Crystal & Space group & System & Method & Result \\
\hline
monoclinic Ba2 Ga1 Ge1 N1 & #11 & erbium-for-barium substitution (Er_Ba), 2e site at (0.2, 0.25, 0.96), most favorable growth conditions for the defect & r²SCAN+rVV10 with HSE06 band edges & formation energy with Fermi level in mid gap 1.22 eV \\
BiO(NO3) & Pcca & - & r²SCAN+rVV10 & exfoliation energy 25.5 meV/Å²; exfoliation energy 34 meV/atom; layer ionisation energy 8.70 eV \\
hexagonal Au4 Pd1 Sr1 & #187 & (10-11) surface plane, Au-terminated, with Au and SrAu2 beneath & r2SCAN & work function 4.49 eV \\
β-tantalum oxide nitride & - & erbium-for-tantalum substitution (Er_Ta), optimal growth conditions for forming the defect & r²SCAN with HSE06 band edges & formation energy with Fermi level at valence band top (charge +4) 1.99 eV; formation energy with Fermi level at valence band top (charge +3) 3.50 eV; formation energy with Fermi level at valence band top (charge +2) 3.43 eV; formation energy with Fermi level at valence band top (charge +1) 4.12 eV; formation energy with Fermi level at valence band top (charge -2) 7.09 eV \\